Simulation summary

Formula & Symmetry & Theory & Longitudinal speed of sound in a polycrystal [km/s] & Transverse speed of sound in a polycrystal [km/s] & Elastic Debye temperature [K] & expt. \\
\hline
InFeO3 & Pm-3m & PET-OMat-S (machine-learned potential) & 5.583 & 2.696 & 398.5 & - \\
rock salt ZrN & - & PET-OMat-S (machine-learned potential) & 7.554 & 4.234 & 610.6 & Debye temperature 515 K (calorimetric) \\
SnS2 & Fd-3m & PET-MAD-S 1.6 (machine-learned potential) & 4.457 & 2.578 & 297.1 & - \\
c-ZrO2 & - & SevenNet-l3i5 (machine-learned potential) & 7.712 & 3.947 & 585.3 & ZrO2 (phase not stated): longitudinal speed of sound 7020 m/s (ceramic, sample density 5.70 g/cm3), transverse speed of sound 3660 m/s (ceramic, sample density 5.70 g/cm3) \\
ordered In0.4Ga0.4Al0.2P & C222 & GFN1-xTB (tight binding) & 5.460 & 2.904 & 337.2 & - \\
Pt & - & CHGNet 0.3.0 (machine-learned potential) & 3.640 & 1.154 & 156.1 & longitudinal speed of sound 4.08 km/s (ultrasonic), transverse speed of sound 1730 m/s (293 K), Debye temperature 229 K (calorimetric, low-temperature limit) \\
cubic double perovskite Sr2GaSbO6 & - & PET-OMat-S (machine-learned potential) & 6.578 & 3.778 & 535.2 & - \\
CsCl-type YAu & - & PET-MAD-S 1.6 (machine-learned potential) & 3.424 & 1.729 & 202.0 & - \\